{"compound": "CsNiPO4", "space_group": "P-1", "method": "r2SCAN meta-GGA", "density ρ [g/cm^3]": 4.10, "energy relative to competing phases [meV/atom]": 25, "cohesive energy (E_coh) [eV per atom]": 4.93}
{"compound": "Fe2Mo2O10H3", "space_group": "P-1", "method": "r²SCAN+U", "density ρ [g/cm^3]": 3.74, "energy relative to competing phases [meV/atom]": 35}
{"compound": "LiRhGeO4", "space_group": "Imma", "method": "r2SCAN meta-GGA", "density ρ [g/cm^3]": 5.63, "energy relative to competing phases [meV/atom]": -58, "cohesive energy (E_coh) [eV per atom]": 4.86, "lab value": "LiRhGeO4 (spinel): density = 5.55 g/cm³ (X-ray density)"}
{"compound": "(C4H6O4)(Br2)", "space_group": "P-1", "method": "r²SCAN+D4", "density ρ [g/cm^3]": 2.18, "energy relative to competing phases [meV/atom]": 262}
{"compound": "BaSrTi2O6", "space_group": "Cm", "method": "r2SCAN meta-GGA", "density ρ [g/cm^3]": 5.55, "cohesive energy (E_coh) [eV per atom]": 6.45}
{"compound": "Sr4CrOsTc2O12", "space_group": "P21", "method": "r2SCAN meta-GGA", "density ρ [g/cm^3]": 6.72, "energy relative to competing phases [meV/atom]": 2, "cohesive energy (E_coh) [eV per atom]": 5.70}
{"compound": "LaNbO4", "space_group": "I41/a", "method": "r²SCAN+rVV10", "density ρ [g/cm^3]": 5.85, "energy relative to competing phases [meV/atom]": -81, "cohesive energy (E_coh) [eV per atom]": 7.20, "lab value": "LaNbO4 (monoclinic, C2/c): density = 5.906 g/cm³ (powder, X-ray density, XRD unit cell)"}
{"compound": "Cs2Te", "space_group": "Pnma", "method": "GGA-PBE", "density ρ [g/cm^3]": 3.98, "energy relative to competing phases [meV/atom]": 17, "cohesive energy (E_coh) [eV per atom]": 2.31, "lab value": "density = 4.3 g/cm³ (pycnometric)"}
{"compound": "NaAgO2", "space_group": "C2/m", "method": "r2SCAN meta-GGA", "density ρ [g/cm^3]": 5.23, "energy relative to competing phases [meV/atom]": -73, "cohesive energy (E_coh) [eV per atom]": 3.20}
{"compound": "Pb2(BO3)I", "space_group": "P321", "method": "r2SCAN meta-GGA", "density ρ [g/cm^3]": 6.24, "energy relative to competing phases [meV/atom]": -33, "cohesive energy (E_coh) [eV per atom]": 4.80}
{"compound": "CsSb4O6Cl", "space_group": "P6/mmm", "method": "r²SCAN+rVV10", "density ρ [g/cm^3]": 4.59, "energy relative to competing phases [meV/atom]": 76, "cohesive energy (E_coh) [eV per atom]": 4.05}
{"compound": "BiFe3O3(TeO3)3", "space_group": "R3c", "method": "r²SCAN+U", "density ρ [g/cm^3]": 5.14, "energy relative to competing phases [meV/atom]": 39}
{"compound": "Tl4Au3Te4", "space_group": "P2/m", "method": "r²SCAN+rVV10", "density ρ [g/cm^3]": 9.50, "cohesive energy (E_coh) [eV per atom]": 2.99, "density of states at the Fermi level [per eV per atom]": 0.304}
{"compound": "ScRe3OsSi2", "space_group": "P2/m", "method": "r2SCAN meta-GGA", "density ρ [g/cm^3]": 13.12, "cohesive energy (E_coh) [eV per atom]": 6.71, "density of states at the Fermi level [per eV per atom]": 0.433}
{"compound": "Mn2GeO6", "space_group": "P-421m", "method": "r2SCAN meta-GGA", "density ρ [g/cm^3]": 5.57, "energy relative to competing phases [meV/atom]": 4, "cohesive energy (E_coh) [eV per atom]": 4.98}
{"compound": "BaMg2Sb2", "space_group": "P-3m1", "method": "r2SCAN meta-GGA", "density ρ [g/cm^3]": 4.39, "lab value": "density = 4.47 g/cm³ (Al2CaSi2 type, X-ray density)"}
{"compound": "Rb2MoO3(SeO3)", "space_group": "Pnma", "method": "r²SCAN+U", "density ρ [g/cm^3]": 4.20, "energy relative to competing phases [meV/atom]": -16}
{"compound": "K2SeBr6", "space_group": "Fm-3m", "method": "r2SCAN meta-GGA", "density ρ [g/cm^3]": 3.64, "energy relative to competing phases [meV/atom]": 7, "cohesive energy (E_coh) [eV per atom]": 2.36}
{"compound": "MnCoNiGe", "space_group": "F-43m", "method": "r2SCAN meta-GGA", "density ρ [g/cm^3]": 8.43, "cohesive energy (E_coh) [eV per atom]": 4.41, "density of states at the Fermi level [per eV per atom]": 0.246}
{"compound": "TbAgO2", "space_group": "R-3m", "method": "r2SCAN meta-GGA", "density ρ [g/cm^3]": 7.41, "energy relative to competing phases [meV/atom]": 1}
{"compound": "TiWMoB6", "space_group": "R3m", "method": "r2SCAN meta-GGA", "density ρ [g/cm^3]": 8.14, "cohesive energy (E_coh) [eV per atom]": 6.80, "density of states at the Fermi level [per eV per atom]": 0.28}
{"compound": "Na2LiBiF6", "space_group": "Pmn21", "method": "r²SCAN+rVV10", "density ρ [g/cm^3]": 4.85, "energy relative to competing phases [meV/atom]": 63, "cohesive energy (E_coh) [eV per atom]": 4.03}
{"compound": "LiCrMo2O8", "space_group": "P2", "method": "r²SCAN+U", "density ρ [g/cm^3]": 4.97}
{"compound": "AgBO2", "space_group": "I-42d", "method": "r2SCAN meta-GGA", "density ρ [g/cm^3]": 6.78, "cohesive energy (E_coh) [eV per atom]": 5.24}
{"compound": "MnSe", "space_group": "Cmcm", "method": "GGA-PBE", "density ρ [g/cm^3]": 4.77, "energy relative to competing phases [meV/atom]": 37, "cohesive energy (E_coh) [eV per atom]": 3.67, "density of states at the Fermi level [per eV per atom]": 0.25, "lab value": "MnSe (Fm-3m): density = 5.55 g/cm³ (288 K); MnSe (α, Fm-3m): cohesive energy = 697.5 kJ/mol (298 K, mass spectrometry)"}
{"compound": "ScRuSi", "space_group": "P-62m", "method": "GGA-PBE", "density ρ [g/cm^3]": 6.20, "energy relative to competing phases [meV/atom]": -96, "cohesive energy (E_coh) [eV per atom]": 6.06, "density of states at the Fermi level [per eV per atom]": 0.32}
{"compound": "BaCd(CO3)2", "space_group": "R-3c", "method": "r2SCAN meta-GGA", "density ρ [g/cm^3]": 4.43, "energy relative to competing phases [meV/atom]": 29, "cohesive energy (E_coh) [eV per atom]": 5.49}
{"compound": "Li6Mn3Sn5O16", "space_group": "P2/m", "method": "r²SCAN+U", "density ρ [g/cm^3]": 5.19, "energy relative to competing phases [meV/atom]": 74}
{"compound": "YTi2Si2", "space_group": "I4/mmm", "method": "r2SCAN meta-GGA", "density ρ [g/cm^3]": 4.32, "energy relative to competing phases [meV/atom]": 52, "cohesive energy (E_coh) [eV per atom]": 5.33, "density of states at the Fermi level [per eV per atom]": 0.32}
{"compound": "LuOsIrB2", "space_group": "C2/c", "method": "r2SCAN meta-GGA", "density ρ [g/cm^3]": 13.46, "energy relative to competing phases [meV/atom]": 17, "cohesive energy (E_coh) [eV per atom]": 7.05, "density of states at the Fermi level [per eV per atom]": 0.21}
{"compound": "LuYZr2N4", "space_group": "P4/mmm", "method": "r2SCAN meta-GGA", "density ρ [g/cm^3]": 8.11, "cohesive energy (E_coh) [eV per atom]": 6.84, "density of states at the Fermi level [per eV per atom]": 0.21}
{"compound": "BaGa2Se4", "space_group": "I422", "method": "r²SCAN+rVV10", "density ρ [g/cm^3]": 4.93, "energy relative to competing phases [meV/atom]": 8, "cohesive energy (E_coh) [eV per atom]": 3.99, "lab value": "BaGa2Se4 (SrAl2Se4 type, Cccm): density = 4.78 g/cm³ (directly measured density)"}